First-principles data

r2SCAN+rVV10 run on Bi(0001)/rhombohedral trifluoride-type AlF3(11−20) interface (remark: this method failed a lab check: a work of adhesion's change between two substrates) finished: W_sep = 0.23 J/m², effective work of adhesion min(W_sep, 2γ_metal) = 0.23 J/m², θc = 105 deg
r2SCAN+rVV10 run on Ni(111)/TiSi2(111) (C54 type) interface (remark: this method failed its lab check) finished: W_sep = 3.59 J/m², effective work of adhesion min(W_sep, 2γ_metal) = 3.59 J/m², θc = 63 deg
a dielectric-dependent hybrid + SOC run on junction between β-Ga1.75In0.25O3 and β-AlGa0.5In0.5O3, coherently strained to (−201)-oriented β-Ga2O3 finished: conduction-band offset (second layer minus the first layer) = 0.329 eV, calculated band gap Eg of the first layer = 4.871 eV, calculated band gap Eg of the second layer = 5.128 eV
r2SCAN meta-GGA run on Er3Si5 contact to β-Ga2O3(100) finished: interfacial energy γ = -4.59 J/m²
r2SCAN+rVV10 run on anti-Ruddlesden-Popper Ca4P2O(001)/PbFCl-type NdSF(001) interface finished: W_sep = 0.50 J/m², shortest distance across the interface = 2.92 angstrom, interface dipole potential step ΔV = -1.16 eV
r2SCAN+rVV10 run on hexagonal BN(0001)/cubic Fe(110) interface (remark: this method missed its lab check) finished: film's static dielectric constant along the surface normal = 3.26
r2SCAN+rVV10 with HSE06 band edges run on Cmcm LaRh(111) on Fddd RuGa2(111) (remark: this method failed a lab check: a barrier's change between two metals on one substrate) finished: n-type barrier height = 0.87 eV, p-type barrier height = -0.28 eV
r2SCAN meta-GGA run on crystalline NbN on top of a-HfO2, interfacial oxygen 2 nm⁻² (remark: a learned potential made the glass) finished: Φm,vac (separated metal slab) = 5.038 eV, ideal work of separation with unrelaxed surfaces = 3.938 J/m²
r2SCAN+rVV10 run on Pb(001) on VC(001) (rock salt structure) finished: W_sep = 0.92 J/m², effective work of adhesion min(W_sep, 2γ_metal) = 0.92 J/m², θc = 12 deg, interfacial separation = 2.67 angstrom
r2SCAN+rVV10 run on cubic CrN(100)/tetragonal Ba3In2O6(001) interface finished: W_sep = 1.28 J/m², shortest distance across the interface = 2.01 angstrom, interface dipole potential step ΔV = 1.17 eV
r2SCAN+rVV10 run on I41/amd WB(001) on Fm-3m GeTe(100) finished: shortest distance across the interface = 2.25 angstrom, interface dipole potential step ΔV = 0.22 eV
r2SCAN+rVV10 with HSE06 band edges run on P-4m2 InGaP2(001) [zincblende (100)] on I-42m Cu2WS4(001) finished: valence-band offset (film minus the substrate) = 1.64 eV, conduction-band offset (film minus the substrate) = 1.12 eV
r2SCAN+rVV10 run on tetragonal Mo5Si3(110)/trigonal GeO2(10-11) interface (remark: this method failed a lab check: work of separation) finished: W_sep = 1.91 J/m²
a dielectric-dependent hybrid + SOC run on junction between Sr0.5Ba0.5HfO3 and LaLu0.75Al0.25O3, coherently strained to (001)-oriented Sr0.5Ba0.5HfO3 (remark: this method failed a lab check: barrier for electrons) finished: conduction-band offset (second layer minus the first layer) = 1.155 eV
r2SCAN meta-GGA run on RhO2 contact to 6H-SiC(0001) finished: interfacial energy γ = -4.40 J/m²
dielectric-dependent PBE0 run on SiGe3–a-Sc0.7Al0.3O1.5 interface (remark: a learned potential made the glass; this method failed its lab check) finished: calculated insulator band gap = 6.298 eV
r2SCAN meta-GGA run on RhBi contact to GaN(000-1) finished: interfacial energy γ = 1.85 J/m²
r2SCAN+rVV10 with HSE06 band edges run on monoclinic Te2O5(001) covered by tetragonal Nb3Si2(110) (remark: this method failed a lab check: a barrier's change between two metals on one substrate) finished: n-type barrier height = 0.97 eV, p-type barrier height = 2.37 eV
r2SCAN with HSE06 band edges run on TaC contact to AlGaN2(10-10) (remark: this method failed its lab check) finished: n-type barrier height = 1.80 eV, p-type barrier height = 2.39 eV
r2SCAN meta-GGA run on CoSi2 contact to BAs(001) finished: interfacial energy γ = 1.62 J/m²
r2SCAN+rVV10 run on Co(0001)/bixbyite-type Y2O3(110) interface (remark: this method failed a lab check: a work of adhesion's change between two substrates) finished: W_sep = 1.30 J/m², effective work of adhesion min(W_sep, 2γ_metal) = 1.30 J/m², θc = 119 deg
r2SCAN with HSE06 band edges run on Si(100)–epitaxial BaO interface, with 4 added O atoms (remark: this method failed its lab check) finished: hole injection barrier = 0.82 eV, CBM of the insulator above the VBM of the semiconductor = 2.32 eV
r2SCAN+rVV10 run on δ-NbN(100)/zinc-blende AlSb(100) interface (remark: this method failed a lab check: work of separation) finished: W_sep = 1.31 J/m²
r2SCAN+rVV10 with HSE06 band edges run on monolayer h-BN on Co(10-10) finished: n-type barrier height = 2.604 eV, p-type barrier height = 3.017 eV